Simulation summary

Calculations on a neutral oxygen vacancy in tin tungsten oxide (Sn₈W₈O₃₃) in P1 (O-rich) with r2SCAN+U yield a ΔE_f of 0.72 eV.
Calculations on a neutral nitrogen vacancy in actinium scandium nitride (Ac₂ScN₃) in C2/c (N-rich) with r2SCAN yield a ΔE_f of 3.60 eV.
Calculations on a neutral selenium vacancy in lithium molybdenum selenide (Li₂Mo₃Se₄) in P1 (Se-rich) with r2SCAN yield a ΔE_f of 3.53 eV.
With r2SCAN, we obtain for a neutral B vacancy in Zr4BN in C2/m (B-rich) a ΔE_f of 1.95 eV.